Calculated properties

PET-OMAD-S (machine-learned potential) gives Y3Ni2Ag3 [P-62m, no. 189] (+1% biaxial strain in the (0001) plane) a ΔE vs. the undeformed cell of 1.226 meV per atom and an average in-plane stress (tensile positive) of 1.011 GPa. r2SCAN gives tetragonal scheelite BiVO4 [I41/a, no. 88] (+1.6% biaxial strain in the (001) plane) a computed band-gap energy of 2.43 eV.